Computed values

Within r²SCAN, rutile GeO$_{2}$ (100) [P4$_{2}$/mnm] (6.6 Å slab) is found to have a CBM depth below vacuum of 5.87 eV.

Within revPBE, a Cd substitutional on Al (Cd$_{Al}$) (site 1 of 3) in rhombohedral Ag$_{2}$Al$_{5}$ [R$\bar{3}$m] (x_Cd = 20%) is found to have a DOS within ~0.4 eV of E$_{F}$ of 0.336 states/eV per atom.